DFT (r2SCAN) gives a Ga atom (bonded to 4 O; 3.67 Å from the defect) at an O vacancy (charge +2; the missing O was bonded to 2 Ga and 1 Zn; nearest metals Zn at 1.7 Å, Ga at 2.6 Å, Ga at 2.8 Å, Ga at 3.6 Å and Ga at 3.7 Å) in reduced-density amorphous InGaZnO4 (ρ = 5.24 g cm⁻³) (remark: not checked against measurements; a learned potential made the glass; includes a lasting rearrangement of the glass; without the cell's charged background, about 0.2 eV higher per unit of positive charge; with the core hole its sign may differ) an initial-state Ga 1s core-level binding energy shift relative to the Ga average in the defect-free film of 0.30 eV and a Ga 1s binding energy shift in the initial-state approximation, relative to the same atom without the defect of 0.29 eV. transition-state theory on rev-vdW-DF2//r2SCAN+rVV10 gives the etch step (*O)Si(CH3)3 + COF2(g) → (*O)SiF(CH3)2 + CH3(COF)(g) (COF2 replacing CH3) on α-cristobalite SiO2(101) with mixed OSiMe3/OH termination (2.4 and 2.4 nm⁻², respectively) (periodic surface cell, 1.63 nm² in area) (remark: r2SCAN+rVV10 missed its lab check on barriers; the saddle may be that of another motion) a log10 r (r in s⁻¹ per free site) from the gas phase at 1 Torr, 25 °C of -20.4, a log10 r (r in s⁻¹ per free site) from the gas phase at 1 Torr, 250 °C of -11.5, a log10 r (r in s⁻¹ per free site) from the gas phase at 1 Torr, 600 °C of -6.7, a base-10 logarithm of the forward rate constant in s⁻¹ at 25 °C, with the adsorbed state as the initial state of -13.3, a base-10 logarithm of the forward rate constant in s⁻¹ at 250 °C, with the adsorbed state as the initial state of -3.1 and a base-10 logarithm of the forward rate constant in s⁻¹ at 600 °C, with the adsorbed state as the initial state of 2.4.